Experimentally, MnO2 (phase not stated) has a refractive index of 2.25 (at 589 nm). r²SCAN+U shifted to the HSE06 gap predicts that MnO2 (space group I4/m) has a static index of refraction (electronic only) of 2.45, an ε_inf of 5.99, a refractive index n (λ = 589 nm) of 2.61, a birefringence Δn at long wavelengths of 0.162, a birefringence at a wavelength of 589 nm of 0.168 and an Abbe's number of 11.

r²SCAN+rVV10 shifted to the HSE06 gap predicts that C8H6ClN3O2S4 (space group No. 2) has a static index of refraction (electronic only) of 2.11, an ε_inf of 4.45, a refractive index n (λ = 589 nm) of 2.95, a birefringence Δn at long wavelengths of 0.976, a birefringence at a wavelength of 589 nm of 2.652 and a direct-transition absorption onset at α = 1 × 10⁴ cm⁻¹ of 2.15 eV.

r²SCAN+rVV10 shifted to the HSE06 gap predicts that KIn2TaCl8 (space group No. 2) has a static index of refraction (electronic only) of 2.17, an ε_inf of 4.72, a refractive index n (λ = 589 nm) of 1.81, a birefringence Δn at long wavelengths of 0.263, a birefringence at a wavelength of 589 nm of 0.646 and a direct-transition absorption onset at α = 1 × 10⁴ cm⁻¹ of 1.68 eV.

r²SCAN+rVV10 shifted to the HSE06 gap gives Rb2SmYSe4 (space group No. 10) a static index of refraction (electronic only) of 2.27, an ε_inf of 5.14, a refractive index n (λ = 589 nm) of 2.41, a birefringence Δn at long wavelengths of 0.109, a birefringence at a wavelength of 589 nm of 0.152 and a direct-transition absorption onset at α = 1 × 10⁴ cm⁻¹ of 3.35 eV.